First-principles data

Crystal, Space group, Functional, G [GPa], Young's modulus [GPa]
CsPt8Si8, I41/a, DFT (r2SCAN), 57, 148